Calculated properties

Cd2STe in P3m1, (11-20) surface, 4.3 Å film by r2SCAN (remark: doubtful: it includes the strain energy of another functional's geometry) -> specific surface energy 0.2 J/m²
CoNiAl2 in No. 26, (010) surface, 4.9 Å film by PBEsol -> mean nearest-neighbor separation 2.318 angstrom, film thickness measured between the outermost atomic centers 4.210 angstrom, separation of the closest pair of atoms 2.265 angstrom
Fe2PdNiSb12 in P-1, neutral Ni-on-Fe antisite (site 1 of 2), 32-atom cell by PBEsol -> calculated energy gap between occupied and unoccupied states 0.000 eV
MgCd2ZnTe3Se in No. 1 by PBEsol -> polycrystalline longitudinal elastic wave velocity v_l 3.521 km/s, isotropic aggregate V_S 1.729 km/s, θ_D from elastic constants 184.8 K
Au2SnS3 in No. 9, neutral V_S defect (site 1 of 3), 36-atom cell by r2SCAN -> mean outward displacement of first-shell atoms from the defect site -0.342 angstrom, max. displacement of host atoms 0.602 angstrom
ZrTiSe3Te in No. 6, Hf_Ti defect, 1 in 4 by SevenNet-0 (machine-learned potential) (remark: doubtful: it includes the strain energy of another functional's geometry) -> ΔE_sub -0.6 eV
SnScSbS4 in No. 22 by PBEsol -> unit-cell parameter a 7.690 angstrom, cell length b 7.696 angstrom, lattice parameter c 10.83 angstrom, volumetric mass density 4.285 g/cc, mean nearest-neighbor separation 2.610 angstrom, average distance from Sn to its 6 nearest neighbors 2.784 angstrom
In2PSb in No. 166 by MACE-MPA-0 (machine-learned potential) -> volume 25 Å3/atom
CdZn2SSe2 in P3m1, (11-20) surface, 6.0 Å film by PBEsol -> specific surface energy 0.4 J/m²
1T-TiSSe in P3m1, sheet, 3 layers by r²SCAN+SOC -> WF 5.6 eV
Ag2In3, (0001) film, about 12 Å thick, with Sn for the outermost In by PBEsol -> mean nearest-neighbor separation 2.833 angstrom, thickness between the outermost atoms 9.984 angstrom, substituent–host nearest-neighbor distance in the film 2.955 angstrom
Sc3Al2N5 in No. 71 by MACE-MPA-0 (machine-learned potential) -> formation energy per atom -1.6 eV/atom
NbVCO in No. 160, (11-20) surface, 4.6 Å film by r2SCAN -> DOS within ~0.2 eV of E_F 0.470 states/eV per atom
Ge3SiO8 in No. 5 by SCAN -> calculated largest energy gap near the Fermi level 4.173 eV, calculated energy gap between occupied and unoccupied states 4.173 eV
antifluorite disodium telluride, (311) surface, 8.7 Å film by PBE -> electron affinity (EA) 2.5 eV
ScInN2 in No. 12 by vdW-DF2 (remark: doubtful: it includes the strain energy of another functional's geometry) -> formation energy per atom -0.9 eV/atom
Ge5STe4 in Cm, (010) surface, 6.2 Å film by PBE -> specific surface energy 0.3 J/m²
CuAu-type MgIn by PW91 -> DOS within ~0.2 eV of E_F 0.406 states/eV per atom, mean magnitude of the group velocity on the Fermi surface 12.53 10⁵ m/s
Hf2SnS6 in No. 12, 2D form, 2 layers by PW91 -> ionization potential (IP) 6.6 eV
Hf3ZrGe2Si6 in No. 5 by r2SCAN (remark: doubtful: it includes the strain energy of another functional's geometry) -> formation energy per atom -0.5 eV/atom
dirhodium phosphide in No. 225, (111) surface, 12.7 Å film by PBE -> WF 4.6 eV
Ga4SbP3 in No. 215 by PBEsol -> volume 22 Å3/atom
rock-salt LuS in Fm-3m, (001) surface, 15.9 Å film by PBEsol -> mean nearest-neighbor separation 2.593 angstrom, film thickness measured between the outermost atomic centers 13.61 angstrom, separation of the closest pair of atoms 2.500 angstrom
VW2N3 in No. 187, neutral Va_N defect (next to 6 W), 24-atom cell by PBEsol -> DOS within ~0.4 eV of E_F 0.376 states/eV per atom